Simulation summary

ωB97X-D3(BJ) gives gaseous La(OH)(OEt)2⁺ (doublet, cation of: diethoxo(hydroxo)lanthanum) a lowest Hirshfeld spin population on one ethoxo ligand of 0.01 and a highest Hirshfeld spin population on one ethoxo ligand of 0.97. r2SCAN meta-GGA predicts that zinc blende Zn0.67Mg0.33O doped with Ti on 4.17% of cation sites, charge-compensated by cation vacancies on 4.17% of cation sites (zero stress, one Zn28Mg16Ti2O48 special quasirandom structure (SQS)) (remark: not checked against measurements) has a lattice constant a of 4.570 Å. HSE06 hybrid DFT gives C-site Er in Si2CN4 (space group No. 41) (remark: a charge may not be stable; the host's gap may be too narrow; not checked against measurements; 4f levels left out) a (2+/1+) charge transition level above the VBM of 1.70 eV, a (2+/1+) charge transition level below the CBM of 4.08 eV, a (1+/0) charge transition level above the VBM of 1.87 eV and a (1+/0) charge transition level below the CBM of 3.91 eV. HSE06 hybrid DFT predicts that a vacancy of O next to interstitial H in theta-Al2O3 (space group C2/m) (charge 0, spin 1/2, on the O site with 3 Al at a mean 1.79 Å, about Cs symmetry, nucleus: O with 3 Al at 1.76 to 1.86 Å, 1.76 Å from the atom with the most spin, mean of 2 alike) (remark: this charge is never the stable one) has a principal component of A(¹⁷O) with the smallest absolute value of -42.1 MHz, an intermediate-magnitude principal value of the ¹⁷O hyperfine tensor of -42.5 MHz, a ¹⁷O principal hyperfine coupling constant (largest in magnitude) of -58.3 MHz and a core-polarisation term of the isotropic ¹⁷O HFCC of 3.29 MHz. HSE06 ΔSCF on r²SCAN+rVV10 geometries predicts that a surface O atom (bonded to 3 Hf, and to Hf of the adsorbate; 2.6 Å below the adsorbate-free surface's top heavy atom) beside the adsorbed product of the step O-H* + O-Hf(NEtMe)3* → (O)2Hf(NEtMe)2* + HNEtMe (earlier: Hf(NEtMe)4 binds at O-H and loses NEtMe as HNEtMe) on amorphous HfO2 with 6.7 OH per nm² (coverage 0.84 per nm²) (remark: its lab check passed, but had no case like this; one small patch, and a learned potential made the glass; the product may have lower forms) has a binding energy E_b of the oxygen 1s level with respect to the vacuum level of the surface without adsorbates (calibrated to one measured line) of 534.92 eV and a ΔBE(O 1s) vs. the substrate peak of 0.57 eV. ωB97X-D3(BJ) predicts that gaseous SiHCl2NH2 has a dipole moment of 2.35 D. LAK with a full core hole on r²SCAN geometries predicts that an O atom (neighbours Zn at 1.98 Å (which has 5 O), Zn at 1.98 Å (4 O), In at 2.14 Å (5 O), In at 2.17 Å (5 O)) in amorphous ternary oxide containing indium and zinc in a mole ratio of 1 to 2 (defect-free quenched model 3 in its rearranged, lower-energy state, convolved with a 1 eV broadening function, energy axis calibrated on the observed ZnO peak) (remark: not checked against measurements; a learned potential made the glass) has an O K-edge σ_abs at peak 1 of 4 of 1.11 Mb, an O K-edge XAS intensity at the top of peak 2 of 4 (as a cross section) of 0.64 Mb, an O K-edge XAS peak height (absolute cross section, 3rd of 4 peaks) of 0.71 Mb and a maximum cross-section of the 4th of 4 peaks in the O K-edge absorption spectrum of 0.52 Mb. PBEsol ΔSCF on r²SCAN+rVV10 geometries predicts that an N atom (bonded to 2 C and Zr, and to Si of the surface; one of 2 alike) of intact adsorbed Zr(NEtMe)4 on bare Si(100), with buckled dimers (p(2×2)) (coverage 0.42 per nm²) (remark: its lab check passed, but had no case like this; partly dissociated, with a bond stretched by over 18%) has a binding energy E_b of the nitrogen 1s level with respect to the vacuum level of the surface without adsorbates (calibrated to one measured line) of 404.19 eV. RPBE gives diffusion of the pair of substitutional F and a vacancy on N sites in bulk WC-type TaN (remark: not checked against measurements) an E_mig of 3.42 eV. r²SCAN ΔSCF predicts that a hydroxyl's O at interstitial H (charge -1; with two electrons trapped on metals) in a-InGaZnO4 at a low density of 4.75 g/cm³ (remark: a learned potential made the glass; some sites may ionize in a larger cell; some sites aren't minima in HSE06; some sites include a lasting rearrangement of the glass; most sites are probably less stable than at charge +1) has an O 1s ΔBE spread (1σ over 34 sites) of 0.50 eV. r2SCAN meta-GGA gives interstitial O in PtAl2 (space group No. 225) (another low-energy site, O next to 3 Al, host Pt displaced off lattice sites, 1.15 Å from the nearest ideal Pt site) a shortest oxygen-aluminum distance of 1.84 Å. r²SCAN on r²SCAN+rVV10 geometries gives an N atom (bonded to 2 H and N; donating 2 H bonds to O) of intact adsorbed N2H4 on pristine (101) facet of anatase TiO2 (coverage = 0.86/nm2) a Bader charge on N in the ground state of -0.79 e, a Bader atomic charge q(N) in the core-hole final state, hole charge counted of -0.85 e and a ΔN_Bader of the adsorbate (core-hole state minus ground state, overestimates charge transfer) of 0.20. RPBE on r²SCAN geometries gives Al-site Sn in NbAl3 (space group No. 139) (most favorable crystallographically distinct site) (remark: not checked against measurements) a dissolution energy of Sn with elemental bulk Sn and Al as reference states of 0.91 eV. r²SCAN on HSE06 geometries gives Ga-site Cd adjacent to N-site F in wurtzite GaN (charge 0, spin 1/2, about C1 symmetry, nucleus: N with 3 Ga at 1.89 to 1.91 Å and 1 Cd at 2.16 Å, 3.82 Å from the atom with the most spin) (remark: this charge is never the stable one; in a test radical the isotropic part was over 25% off the all-electron value) a ¹⁴N isotropic hyperfine coupling constant of 13.1 MHz and a dipolar hyperfine coupling T of ¹⁴N (A∥ = A_iso + 2T) of 1.77 MHz. r²SCAN on r²SCAN+rVV10 geometries gives the reaction Hf-O + HBr → Hf-Br + H-O of one molecule with one Hf-O bond in Hf2Si2O5N2 with an amorphous structure (site-averaged over 3 representative bonds) (remark: the same calculation in r2SCAN+rVV10 missed its lab check on reaction energies; a learned potential made the glass; the search is unsure in glasses with a metal; many such bonds gave no path; at some sites the attacked bond doesn't fully break) a reaction energy relative to the gas-phase molecule and the pristine glass (negative = exothermic) of 2.01 eV. r2SCAN meta-GGA gives an O atom (bonded to 2 Ga and 1 Zn; 2.70 Å from the defect) at an O vacancy with one H 2.9 Å away (charge -1; as H on metal; the missing O was bonded to 3 Ga; the metals nearest to the vacant site are Ga at 1.5 Å, Ga at 1.6 Å, Ga at 2.1 Å, Ga at 3.1 Å and Ga at 3.5 Å) in amorphous ternary oxide containing gallium and zinc in a mole ratio of 5 to 1 (remark: such values missed their lab check; a learned potential made the glass; metals trap two of the electrons) a ¹⁷O NMR quadrupolar coupling parameter C_Q of 5.50 MHz and an asymmetry parameter of the nuclear quadrupole interaction of 0.66.